* SiBiTe3 in P-31m, no. 162: HSE06+D3 cell volume per atom 33.9 Å³/atom
* CuAgHgSnS4 in I-4: DFT (LDA) cell volume per atom 21.7 Å³/atom
* TiNbNi2Zn2 in P-3m1: DFT-PBEsol cell volume per atom 13.1 Å³/atom
* CdAl2SeTe3 in P1, no. 1, +1.5% axial strain in the [010] direction: PET-OMat-S (machine-learned potential) cell volume per atom 32.2 Å³/atom
* Fr2PdH6 in Fm-3m, no. 225, at p = 1 GPa: DFT-r2SCAN cell volume per atom 20.1 Å³/atom
* ScRhAgAu in Pmmm, no. 47: DFT-PBEsol cell volume per atom 16.1 Å³/atom
* AgScSnO4 in I-4, no. 82: rVV10 cell volume per atom 18.3 Å³/atom
* BaSi6N8O in Imm2, no. 44: r2SCAN+SOC cell volume per atom 11.9 Å³/atom
* Rb2Pb2STe2 in C2/m, no. 12: DFT (LDA) cell volume per atom 37.5 Å³/atom
* ZrTa2Hf3 in P4/mmm, no. 123: SevenNet-0 (machine-learned potential) cell volume per atom 21.0 Å³/atom
* NaClF6 in R-3: PBEsol+D3(BJ) cell volume per atom 12.4 Å³/atom
* Ba3SnS4 in Pmm2, at 6 GPa: BEEF-vdW cell volume per atom 27.4 Å³/atom